First-principles data

Crystal, Space group, Theory, Enthalpy of formation [eV atom⁻¹]
Ti7Ru6Os3Sb4, R-3m, r²SCAN, -0.67
Mg₃Sb₂As₄, C2/m, r2SCAN+rVV10, -0.25
K₅NaHg₃PbSn₂, Amm2, r2SCAN+rVV10, -0.29
Zn2GaO3(NO3), P-62m, r2SCAN+rVV10, -0.99